Computed values

Compound	Space group	Method	Remark	Formation energy [eV atom⁻¹]
ZnMoN2	P63mc	DFT-PBEsol	-	-0.4
Zr3Ti3GeSi2	P-62m	MS-B86bl	doubtful: it includes the strain energy of another functional's geometry	-0.8
ordered La₂Ru₂Al₀.₅Ga₀.₅	C2, no. 5	MACE-MPA-0 (machine-learned potential)	-	-0.4
SbNSe	P21/c	rev-vdW-DF2	-	-0.1
Ba₂N	R3̄m, no. 166	DFT (LDA)	doubtful: it includes the strain energy of another functional's geometry	-0.7
GdAgSi	P-62m	DFT-HSE06	doubtful: it includes the strain energy of another functional's geometry	-0.6
BaMnP2Se8	P-3	SevenNet-l3i5 (machine-learned potential)	-	-0.5
SrAgTaS₄	P2₁/m, no. 11	DFT-HSE06	doubtful: it relaxed to a cell whose proportions differ from the given one's by over 8%	-1.2
AgHg₃BiO₆	R3̄c, no. 167	SCAN+rVV10	-	-0.5
ordered SnSi₁.₅Ge₀.₅C₂	Imm2, no. 44	DFT-PBEsol	-	0.4
TaMn₄Cr	Amm2, no. 38	PET-OMat-S (machine-learned potential)	-	0.0
Pd₅Pt₃Te₁₂	Pm, no. 6	DFT-PBEsol	-	-0.4
ordered Zr₀.₅Ti₀.₅Sb	P2₁, no. 4	PET-OMat-S (machine-learned potential)	-	-0.6
CaZnGe	P6₃/mmc, no. 194	vdW-DF3-opt1	doubtful: it includes the strain energy of another functional's geometry	-0.6
Heusler TiPd₂In	-	optB88-vdW	doubtful: it includes the strain energy of another functional's geometry	-0.5
ordered Hf₀.₇₅Zr₀.₂₅Se₁.₂₅Te₀.₇₅	Cm, no. 8	optPBE-vdW	-	-1.2